Simulation summary

the study of a defect in DD-RSH-CAM (with r²SCAN's lattice and size correction) gives N in an interstitial position in Ag<sub>2</sub>In<sub>2</sub>SiS<sub>6</sub> (Cc, No. 9) a DD-RSH-CAM donor ionization energy of 2.07 eV, an acceptor charge transition level (CTL) of the defect above E<sub>V</sub> in DD-RSH-CAM of 1.74 eV and a deepest defect level from the nearest band edge (DD-RSH-CAM) of 1.04 eV.